Calculated properties

We ran DFT-r2SCAN on rhombohedral B₂HfPbS₆ [R3̄] and found that its directional harmonic mean hole mass ⟨1/m_h*⟩⁻¹ is 0.634 mₑ.
When monoclinic Fe₂Nb₉Ru [C2/m] (-1% biaxial strain in the (001) plane) is calculated with DFT-PBEsol, the average DOS within approximately ±0.4 eV of the Fermi level is 0.797 states/eV per atom, the strain energy per atom is 3.112 meV/atom and the average in-plane normal stress (+ tensile, − compressive) is -3.171 GPa.
We ran DFT-PBEsol on cubic Ca₃InN [Pm3̄m] (remark: doubtful: two programs disagree under PBEsol) and found that its EPC constant λ is 0.287.
When cubic Ba₂MgO₆Se [Fm3̄m] is calculated with MACE-MPA-0+D3(BJ) (machine-learned potential), the V/N is 12.8 A^3/atom.
When tetragonal Ba₂H₄Pt [I4/mmm] is calculated with DFT-r2SCAN, the electron band mass is 0.53 mₑ.
We ran DFT-PBEsol on tetragonal AgAl₂AuLa₈ [I4/mmm] and found that its incompressibility is 38 GPa.
We ran DFT-HSE06 on monoclinic Ca₂FN₂ [C2/c] (+2% biaxial strain in the (001) plane, other dimensions held) and found that its computed energy gap is 0.00 eV.
We ran SevenNet-l3i5 (machine-learned potential) on hexagonal HgMg₃O₄ [P6̄m2] and found that its incompressibility is 116 GPa.